When a Ga atom (bonded to 5 O; 3.97 Å from the defect) at an O vacancy holding two H (charge +2; as one H on metal and a hydroxyl; the missing O was bonded to 2 Ga and 1 Zn; nearest metals Ga at 1.8 Å, Ga at 1.9 Å, Zn at 2.6 Å, Ga at 2.9 Å and Ga at 3.7 Å) in amorphous In-Ga-Zn-O (In:Ga:Zn = 1:4:1) is calculated with r²SCAN (remark: such values missed their lab check; a learned potential made the glass), the ⁷¹Ga QCC (C_Q) is -22.6 MHz and the electric field gradient asymmetry parameter is 0.57.

When an O atom (bonded to 4 Zn; 3.20 Å from the defect) at an O vacancy (charge 0; the missing O was bonded to 2 Ga and 1 Zn; nearest metals Ga at 1.6 Å, Zn at 1.7 Å, Ga at 2.8 Å, Zn at 3.0 Å and Ga at 3.2 Å) in amorphous gallium-zinc oxide (1:1 Ga:Zn) is calculated with r²SCAN (remark: not checked against measurements; a learned potential made the glass; with the core hole its sign may differ), the O 1s binding energy shift without final-state effects, relative to the O average in the defect-free film is -0.64 eV and the ΔEB(O 1s, initial state) with respect to the same site in the defect-free cell is -0.06 eV.

We ran r²SCAN on the Zn–Si complex (Zn_{Al}–Si_{Al}) in alpha-Al2O3 [R-3c] (global-minimum configuration found for each charge state) (remark: its two charges lie on unlike sites or axes; not checked against measurements) and found that its trap level Et − Ev (+/0) is 0.30 eV, its pressure derivative of the (+1/0) level position above the valence-band maximum is 1 meV/GPa and its pressure coefficient of the energy separation from the (+1/0) level up to the CBM is 49 meV/GPa.

We ran LAK on r²SCAN geometries on the monoclinic β polymorph of Ga2O3 (C2/m) with Ga-site Re doping (site fraction 8.33%, dopant density 3.2×10²¹/cm³) (ordered neutral dopants, site CN = 6 (O neighbors), undoped-host lattice (r2SCAN), w/o SOC) (remark: not checked against measurements; dopant states pin the Fermi level, so the carrier count is an estimate) and found that its calculated mean energy of the second-lowest majority-spin impurity band in the gap above the valence band edge is 2.95 eV, its calculated second-lowest majority-spin in-gap impurity band bottom above the VBM is 2.79 eV, its calculated upper band edge of the second-lowest majority-spin defect band in the gap, relative to the valence band top is 3.07 eV, its electron occupancy of the next-to-lowest majority-spin impurity band in the gap is 100 %, its Re weight of the second-lowest majority-spin in-gap impurity band is 83 % and its contribution from atoms neighbouring the Re impurity to the second-lowest-lying majority-spin defect band in the gap is 9 %.